{"formula": "AlH2 on the Al/Co-terminated (110) surface of CoAl", "xc": "rev-vdW-DF2", "minimum adsorbate–surface Al–Co distance [Å]": 2.33, "shortest aluminum-aluminum bond from adsorbate to surface [Å]": 2.79, "minimum adsorbate–surface H–Co distance [Å]": 1.53, "length of the longest Al-H bond within the adsorbed species [Å]": 1.97}